At the PBEsol+DMFT level, IrMn3Ag2 (Pm) (-3% biaxial strain parallel to (001), zero out-of-plane strain) shows a largest long-lived d-shell local moment in the paramagnetic state of 3.527 μB and an instantaneous d-shell moment (maximum over sites) of 3.687 μB.
At the PBEsol+DMFT level, KFeO3 (R-3) shows a largest long-lived d-shell local moment in the paramagnetic state of 2.809 μB and an instantaneous d-shell moment (maximum over sites) of 3.085 μB.
At the PBEsol+DMFT level, YNi2B2 (Fddd) shows a largest long-lived d-shell local moment in the paramagnetic state of 0.045 μB, an instantaneous d-shell moment (maximum over sites) of 1.067 μB and a m*/m_band of 1.096.
According to PBEsol+DMFT, Ti2ZrMoS8 (P2/m) (-2.25% axial strain along [100] at fixed cross-section) has a largest long-lived d-shell local moment in the paramagnetic state of 0.633 μB, an instantaneous d-shell moment (maximum over sites) of 1.906 μB and a m*/m_band of 1.402.
At the PBEsol+DMFT level, TaTiAl6 (Cmme) (at 8 GPa) shows a largest long-lived d-shell local moment in the paramagnetic state of 0.143 μB, an instantaneous d-shell moment (maximum over sites) of 1.663 μB and a m*/m_band of 1.093.
According to PBEsol+DMFT, FeTi2Ga2 (P4/mbm) (+3% biaxial strain parallel to (001), zero out-of-plane strain) has a largest long-lived d-shell local moment in the paramagnetic state of 1.121 μB, an instantaneous d-shell moment (maximum over sites) of 2.114 μB and a m*/m_band of 2.273.
According to PBEsol+DMFT, ScNi2 (Fd-3m) (-2% uniaxial strain along [001]) has a largest long-lived d-shell local moment in the paramagnetic state of 0.056 μB, an instantaneous d-shell moment (maximum over sites) of 1.017 μB and a m*/m_band of 1.243.
According to PBEsol+DMFT, Pb4Fe3O8Br (P4/mmm) (at 3 GPa) has a largest long-lived d-shell local moment in the paramagnetic state of 4.672 μB and an instantaneous d-shell moment (maximum over sites) of 4.702 μB.
At the PBEsol+DMFT level, Fe4Co3Mn (I4/mmm) shows a largest long-lived d-shell local moment in the paramagnetic state of 2.047 μB and an instantaneous d-shell moment (maximum over sites) of 2.715 μB.
At the PBEsol+DMFT level, MnP-type ruthenium monophosphide (P = 12 GPa) shows a largest long-lived d-shell local moment in the paramagnetic state of 0.131 μB, an instantaneous d-shell moment (maximum over sites) of 1.444 μB and a m*/m_band of 1.199.
According to PBEsol+DMFT, HfCrN (P4/nmm) has a largest long-lived d-shell local moment in the paramagnetic state of 0.338 μB, an instantaneous d-shell moment (maximum over sites) of 2.013 μB and a m*/m_band of 1.382.
At the PBEsol+DMFT level, Nb2Co4AlGa (P4/mmm) (P4/mmm ordered phase, 67% dissimilar pairs) shows a largest long-lived d-shell local moment in the paramagnetic state of 0.450 μB, an instantaneous d-shell moment (maximum over sites) of 1.727 μB and a m*/m_band of 1.714.
According to PBEsol+DMFT, Heusler ZrRu2Sn has a largest long-lived d-shell local moment in the paramagnetic state of 0.050 μB and an instantaneous d-shell moment (maximum over sites) of 1.438 μB.
At the PBEsol+DMFT level, MnFeGe2 (P4/mmm) (-2.25% equibiaxial strain in (100)) shows a largest long-lived d-shell local moment in the paramagnetic state of 0.659 μB, an instantaneous d-shell moment (maximum over sites) of 2.006 μB and a m*/m_band of 1.621.
At the PBEsol+DMFT level, CrFeH (Pmma) shows a largest long-lived d-shell local moment in the paramagnetic state of 0.273 μB, an instantaneous d-shell moment (maximum over sites) of 1.982 μB and a m*/m_band of 1.415.
At the PBEsol+DMFT level, MnCdS2 (P-4m2) (remark: not the ground state) shows a largest long-lived d-shell local moment in the paramagnetic state of 4.813 μB and an instantaneous d-shell moment (maximum over sites) of 4.832 μB.
At the PBEsol+DMFT level, Pt2NiAg3 (C2/m) shows a largest long-lived d-shell local moment in the paramagnetic state of 0.577 μB, an instantaneous d-shell moment (maximum over sites) of 1.048 μB and a m*/m_band of 1.976.
According to PBEsol+DMFT, Ni2CoCuIn2 (P3m1) (+3% biaxial strain in the (0001) plane) has a largest long-lived d-shell local moment in the paramagnetic state of 0.604 μB, an instantaneous d-shell moment (maximum over sites) of 1.477 μB and a m*/m_band of 1.782.
At the PBEsol+DMFT level, chromium diarsenide (P6_3/mmc) shows a largest long-lived d-shell local moment in the paramagnetic state of 0.272 μB, an instantaneous d-shell moment (maximum over sites) of 2.053 μB and a m*/m_band of 1.462.
At the PBEsol+DMFT level, La3Ni2N6 (I4/mmm) (P = 6 GPa) shows a largest long-lived d-shell local moment in the paramagnetic state of 0.000 μB, an instantaneous d-shell moment (maximum over sites) of 1.108 μB and a m*/m_band of 1.035.
According to PBEsol+DMFT, BaMn2NP (Cmcm) (remark: not the ground state) has a largest long-lived d-shell local moment in the paramagnetic state of 2.326 μB and an instantaneous d-shell moment (maximum over sites) of 2.903 μB.
At the PBEsol+DMFT level, CaLaPt2Ni6B2 (P6/mmm) shows a largest long-lived d-shell local moment in the paramagnetic state of 0.060 μB, an instantaneous d-shell moment (maximum over sites) of 1.014 μB and a m*/m_band of 1.218.
According to PBEsol+DMFT, ZrVCu2Pb4 (P4mm) has a largest long-lived d-shell local moment in the paramagnetic state of 3.085 μB and an instantaneous d-shell moment (maximum over sites) of 3.348 μB.
At the PBEsol+DMFT level, MnZn12 (Im-3) shows a largest long-lived d-shell local moment in the paramagnetic state of 2.499 μB and an instantaneous d-shell moment (maximum over sites) of 2.892 μB.